Compound & Space group & Method & Remark & Result \\
\hline
Zr2MnCu & Immm, #71 & MACE-MPA-0 (machine-learned potential) & - & transverse speed of sound in a polycrystal 2.402 km/s; elastic Debye temperature 310.9 K \\
Ti2FeF9 & P-3m1 & DFT-r2SCAN & doubtful; without LO-TO splitting & highest zone-center phonon frequency 529 cm-1 \\